Simulation summary

[DFT (LDA)] wurtzite-structure GaN containing 12.5 at.% zinc and 12.5 at.% hafnium relative to total cations, zero stress, one Ga36Zn6Hf6N48 special quasirandom structure (SQS) (remark: not checked against measurements): kt^2 = 6.5 %